Calculated properties

wurtzite ZnO (space group P6₃mc), substitutional fluorine on the oxygen site paired with substitutional copper on the zinc site, charge +1, spin 1/2, about Cs symmetry, nucleus: Zn with 4 O at 1.96 to 2.00 Å, 3.1 Å from the atom with the most spin, mean of 2 alike; hybrid DFT (HSE06) (remark: the isotropic part lacks core polarization); isotropic hyperfine coupling constant of ⁶⁷Zn -1.77 MHz; ⁶⁷Zn anisotropic hyperfine constant b (A∥ = a + 2b) -0.21 MHz
InGaZnO₄ (space group P2/m), substitutional iron on the gallium site, Ga and Zn ordered in rows, charge +1, spin 2, about Cs symmetry, nucleus: Zn with 4 O at 1.97 to 2.00 Å, 3.33 Å from the atom with the most spin, mean of 2 alike; DD-PBE0 on HSE06 geometries (remark: the isotropic part lacks core polarization); isotropic hyperfine coupling constant of ⁶⁷Zn 1.49 MHz; ⁶⁷Zn anisotropic hyperfine constant b (A∥ = a + 2b) 0.29 MHz